Crystal, Case, Method, Remark, O K-edge onset energy (σ = 0.25 Mb) [eV], O K-edge absorption centroid position in the 528–548 eV window [eV], Position of the 1st of 4 absorption peaks at the O K edge [eV], Photon energy of O K-edge absorption peak 2 of 4 [eV], O K-edge absorption peak energy (3rd of 4 peaks) [eV], O K-edge NEXAFS peak position (4th of 4) [eV]
amorphous InGaZnO4 of low density (5.53 g/cm³), "O atom (neighbours Ga at 1.85 Å (which has 4 O), Zn at 1.92 Å (4 O), In at 2.14 Å (5 O), Zn at 2.42 Å (3 O); 2.54 Å from the defect) at an O vacancy (charge 0; the missing O was bonded to 1 Ga and 2 Zn; nearest metals Zn at 1.7 Å, Ga at 1.9 Å, Zn at 2.5 Å, Zn at 3.3 Å and Ga at 3.8 Å), 1 eV broadening, energy scale calibrated to ZnO's measured peak", r²SCAN with a full core hole, such values missed their lab check; a learned potential made the glass; it may ionize in a larger cell, 532.24, 538.43, 534.1, 535.3, 539.1, 543.6